DFT results

According to LDA, the (11-20) surface of BeZn3S3Se (R3m) (3.8 Å film) has an ionization potential (IP) of 6.4 eV.
According to WC, In on the Si site (site 2 of 2) in SiC (silicon carbide) (Cmc2₁) (biaxial ε_∥ = +2% on (112̄0), 25% In) (remark: doubtful) has a cell spin magnetic moment of 0.164 μ_B and a highest spin magnetic moment among all atomic sites of 0.069 μ_B.
At the HSE06@PBE level, Mo1 O5 Sn1 (P2₁/m) shows a theoretical smallest direct gap of 4.555 eV.
At the rev-vdW-DF2 level, a (110)-oriented Rh2 Ti1 W1 surface (P4/mmm) (slab thickness = 7.9 Å) shows a theoretical E_gap of 0.0 eV.
At the PW91 level, a neutral missing Al atom (site 2 of 3) in ordered Ga₀.₅Al₀.₅P (P3m1) (calculated in a cell of 36 atoms) (remark: doubtful) shows a cell spin magnetic moment of 0.156 μ_B and a highest spin magnetic moment among all atomic sites of 0.028 μ_B.
At the r2SCAN+D3(BJ) level, As on the Si site in C3 Si1 Ta4 (P6₃/mmc) (with 25% arsenic) shows a mean density of states in a window of roughly ±0.4 eV centred on E_F of 0.332 states/eV per atom.
According to HSE06, a two-dimensional structure of Al1 In1 S3 (Cm) (thickness of 3 layers) (remark: doubtful) has an EA of 5.2 eV.
According to PBE, a two-dimensional structure of ordered Ge₀.₅Si₀.₅CrSe₃ has an ionization potential (IP) of 5.7 eV.
As measured, ZrO2 (phase not stated) has a formation enthalpy of -1097.5 kJ/mol (298 K). At the RPBE level, ZrO₂ (zirconium dioxide) (Pca2₁) (remark: doubtful: it includes the strain energy of another functional's geometry) shows an enthalpy of formation of -3.2 eV/atom.
According to PBE, a (112̄0)-oriented Ni1 Pd1 surface (R3̄m) (slab thickness = 5.3 Å) has a mean density of states in a window of roughly ±0.2 eV centred on E_F of 1.790 states/eV per atom, a spin polarization near the Fermi level of -85.33 % and a highest spin magnetic moment among all atomic sites of 0.964 μ_B.
At the r2SCAN level, a neutral missing Mg atom (site 1 of 2) in ordered Mg₀.₇₅Zn₀.₂₅O (Cmmm) (32-atom simulation cell, with respect to the elemental phases) shows a ΔE_f of 7.9 eV.
At the rigid-ion Morse (force field) level, the (0001) surface of alpha-quartz GeO2 (P3121) (5.8 Å film) shows a γ_surf of 2.3 J/m2.
According to PET-OMat-S (machine-learned potential), Co on the Fe site in CuAl2-type diiron boride (on 1 of 16 sublattice sites) has an energy of substitution of 0.1 eV.
According to PBE, ordered Ge₀.₃₇₅Sn₀.₆₂₅ (Cm) has an enthalpy of formation of 0.0 eV/atom.
At the PET-MAD-S 1.6 (machine-learned potential) level, C1 Ge1 Si6 (P4̄2m) shows a V/N of 17 A^3/atom.
According to r2SCAN, As on the Ge site in ordered Si₁.₅Ge₀.₅C (I4̄m2) (on 1 of 5 sublattice sites) (remark: doubtful) has a lattice constant c of 14.47 Å.